Computed values

O interstitial (O_i) near the interface, m-HfO2(001) on a-SiO2, 6.3 Å into the monoclinic HfO2 from interface 1, bonded to 3 Hf + 1 O at charge +2, bonded to 3 Hf at charge -2 | TASK (remark: one site in one model; shallow levels aren't counted; the defect moves or rebonds away from this site; its depth differs with its charge) | favoured charge state with the Fermi level at the valence band edge of monoclinic HfO2: 2 e | lowest-energy charge state with E_F at the CBM of monoclinic HfO2: -2 e